Calculated properties

crystal	space group	system	functional	mean density of states in a window of roughly ±0.4 eV centred on E<sub>F</sub> [states/eV per atom]
Ba3SnN	Pm-3m	Ge substituting for Sn, 1 in 8	r2SCAN	1.167